Formula; Symmetry; System; Method; Result
monoclinic HfO2; P21/c; Mg on Hf's site next to S on O's site, charge +2, at a 3-fold site of O, C1 symmetry, atom: the defect's S, with 2 O, 1 Mg and 2 Hf as neighbours; r²SCAN; "Einstein wavenumber ν̃_E in the stiffest direction with the remaining atoms held fixed 567 cm^-1; Einstein-oscillator wavenumber ν̃_E for one atom vibrating along its second-stiffest axis in an otherwise rigid lattice 498 cm^-1; single-atom vibrational frequency in the softest direction with all other atoms frozen 383 cm^-1"
wurtzite AlN; P63mc; O on N's site next to Zr on Al's site, charge -2, C1 symmetry, atom: the defect's O, with 3 Al and 1 Zr as neighbours; HSE06 at r2SCAN's lattice; Einstein wavenumber ν̃_E in the stiffest direction with the remaining atoms held fixed 675 cm^-1
cubic carbon; Fd3̄m, #227; magnesium–oxygen defect pair (Mg_{C}–O_{C}), charge -2, Cs symmetry, atom: the defect's O, with 2 C and 1 Mg as neighbours; RPBE at r2SCAN's lattice; Einstein wavenumber ν̃_E in the stiffest direction with the remaining atoms held fixed 946 cm^-1